DFT results

crystal	system	theory	remark	barrier to migrate 10 Å from its lowest site [eV]
added Al atom in a-SiCN:H (H content 39 at.%)	charge state q = +1, arithmetic mean over cells	DD-PBE0 on r²SCAN geometries	not checked against measurements; the glass is a bond-switching model; a lower path may be missing	3.53
an extra Mo atom in amorphous Si4O5N2	charge 0, mean over cells	HSE06 on r²SCAN geometries	not checked against measurements; a learned potential made the glass; a lower path may be missing	3.71
added Sn atom in a-SiCN:H (H content 39 at.%)	charge state q = 0, arithmetic mean over cells	DD-PBE0 on r²SCAN geometries	not checked against measurements; the glass is a bond-switching model; a lower path may be missing; an electronic state is unsure	2.85
extra Rh atom in fluorosilicate glass (SiOF) with 7% F	charge state q = 0, arithmetic mean over cells	PBEsol on r²SCAN geometries	not checked against measurements; the glass is a bond-switching model	0.96